GGA-PBEsol run on monoclinic In4Ga2As2PSb3 (C2) finished: In4Ga2P3Sb3–In4Ga2As3Sb3 mixing energy (C2 endmembers as reference) = -1.093 meV atom⁻¹